First-principles data

compound  space group  method  distance from strontium to the closest atom in its first coordination shell [Å]  longest Sr bond length in the first coordination shell [Å]
SrAl$_{2}$O$_{4}$  C2  r2SCAN  2.506  2.695
SrCa5O6  C2/m  r2SCAN  2.494  2.501